DFT results

With r²SCAN+U, we obtain for Ba2 Fe1 La1 O5 in P2_1/c an avg. Bader charge (Ba) of 1.55 e, an avg. Bader charge (La) of 2.09 e, an avg. Bader charge (Fe) of 1.71 e and an avg. Bader charge (O) of -1.38 e.
Calculations on Cd1 O3 S1 in R-3 with r2SCAN yield an avg. Bader charge (Cd) of 1.42 e, an avg. Bader charge (S) of 2.62 e and an avg. Bader charge (O) of -1.35 e.
Calculations on Mn1 Rh2 Si1 in P4/mmm with r2SCAN yield an avg. Bader charge (Rh) of -0.90 e, an avg. Bader charge (Mn) of 0.76 e and an avg. Bader charge (Si) of 1.05 e.
With r²SCAN+U, we obtain for zircon-type NdCrO4 an avg. Bader charge (Nd) of 2.30 e, an avg. Bader charge (Cr) of 2.12 e and an avg. Bader charge (O) of -1.11 e.
Calculations on Al1 O1 Sc2 Zr1 in P4/mmm with r2SCAN yield an avg. Bader charge (Sc) of 1.31 e, an avg. Bader charge (Zr) of 0.83 e, an avg. Bader charge (Al) of -1.88 e and an avg. Bader charge (O) of -1.58 e.
With r²SCAN+rVV10, we obtain for Ge1 In1 S4 Y1 in P2_1 an avg. Bader charge (Y) of 2.04 e, an avg. Bader charge (In) of 0.76 e, an avg. Bader charge (Ge) of 1.37 e and an avg. Bader charge (S) of -1.04 e.
Calculations on Ni1 Pd3 Sn4 Sr2 in P-4m2 with r2SCAN yield an avg. Bader charge (Sr) of 1.42 e, an avg. Bader charge (Ni) of -0.42 e, an avg. Bader charge (Pd) of -0.93 e and an avg. Bader charge (Sn) of 0.09 e.
Calculations on Ge13 P1 Rh1 Si17 in Pm with r2SCAN yield an avg. Bader charge (Rh) of -0.86 e, an avg. Bader charge (Ge) of -0.19 e, an avg. Bader charge (Si) of 0.23 e and an avg. Bader charge (P) of -0.65 e.
Calculations on CuIn2 in C2/c with r2SCAN yield an avg. Bader charge (Cu) of -0.33 e and an avg. Bader charge (In) of 0.17 e.
With r2SCAN, we obtain for Hf2 N4 Ta1 in Fd-3m an avg. Bader charge (Hf) of 2.33 e, an avg. Bader charge (Ta) of 2.48 e and an avg. Bader charge (N) of -1.78 e.
Calculations on AgCuAl2Te4 in I-4 with r²SCAN+rVV10 yield an avg. Bader charge (Ag) of 0.12 e, an avg. Bader charge (Cu) of 0.24 e, an avg. Bader charge (Al) of 1.98 e and an avg. Bader charge (Te) of -1.08 e.
Calculations on Bi1 C1 Sc2 in P6_3/mmc with r2SCAN yield an avg. Bader charge (Sc) of 1.63 e, an avg. Bader charge (C) of -2.30 e and an avg. Bader charge (Bi) of -0.96 e.